First-principles data

tetragonal Y2FeAl8 in P4/mmm by r²SCAN => bulk modulus 87 GPa
Sr4Cr3O9 in P3 by r²SCAN => ΔHf -2.76 eV/atom
Nb4VSi3 in I4/mcm by r²SCAN => ΔHf -0.74 eV/atom
Ti2GeC MAX phase in P6_3/mmc by r2SCAN, with faces that a learned potential relaxed and DFT didn't => E_form of a 5 nm particle from MLFF-relaxed slabs not re-relaxed in DFT -0.630 eV/atom
monoclinic HfZr2C2 in C2/c, (10-1) surface plane by r²SCAN => WF 3.23 eV
monoclinic Cd2ZnTe3 in Cc by r²SCAN => volume 32.8 Å³ per atom
tetragonal Ba8AgTa7O16N8 in P4mm, (100) surface plane by r²SCAN => specific surface energy 0.93 J/m^2
rhombohedral ScInTe3 in R3m by HSE => theoretical band-gap energy 0.40 eV
trigonal Pt2Ga2Al in P-3m1 by r²SCAN => theoretical band-gap energy 0.00 eV
clinopyroxene ZnSiO3 in C2/c, (010) surface by r²SCAN => specific surface energy 0.85 J/m^2
orthorhombic NiPdSi2 in Pmn2_1, (011) surface plane, spin polarisation off by r²SCAN => specific surface energy 1.55 J/m^2
NiAs-type IrSb by r²SCAN => ρ_calc 13.34 g/cm^3, energy above the convex hull of competing phases 95 meV/atom, cohesive energy 5.07 eV/atom, electronic density of states at the Fermi level N(EF) 0.45 per eV per atom
Zn12Ti23SnO60 in Cm by HSE => theoretical band-gap energy 4.43 eV
FeCoSi in Pnma by r²SCAN => particle elongation (Gibbs–Wulff construction) 1.02, flatness of the minimum-surface-energy crystal shape 1.08, dominant facet family's share of the equilibrium crystal shape (ECS) area 19 %, area-weighted mean surface energy from the Wulff construction 1.86 J/m^2, E_form (5 nm NP) -0.099 eV/atom, equilibrium crystal shape (ECS) sphericity Ψ 0.96
tetragonal Ag2BeSnS4 in I-4 by r2SCAN+rVV10 => hydrogenic donor ionization energy ED 34.7 meV, aB* of a hydrogen-like donor 22.0 Å, static relative permittivity εr screening a point charge 9.4
hexagonal Co13Pt3 in P-6m2 by r²SCAN => volume 11.7 Å³ per atom